Simulation summary

Within TM, Rb₂SrCaAsP (space group No. 6) (+1.5% [100] uniaxial strain) is found to have a hole mass (harmonic mean over directions) of 1.125 m_e.
PbSnSTe (space group P4/mmm) was studied in r2SCAN, where its lattice constant a equals 4.371 Å, its lattice constant c equals 6.248 Å, its density equals 6.755 g/cm³ and its mean distance to the nearest neighbour equals 3.091 Å.